the reaction RuCp2(g) + [AlH(CH3)2]3(g) → RuAl(s) + 2 Al(CH3)3(g) + 2 CpH(g) + 1/2 H2(g)
functional: ωB97M(2) with measured sublimation enthalpies and rev-vdW-DF2's formation energy of the solid
remark: the same calculation in ωB97M-V missed its lab check
reaction enthalpy at 298 K: 0.85 eV

reaction Ru(EtCp)2(g) + 14 HCOOH(g) → Ru(s) + 28 CO(g) + 23 H2(g)
functional: ωB97M-V with measured sublimation enthalpies
remark: this method missed its lab check
reaction enthalpy at 298 K: 22.96 eV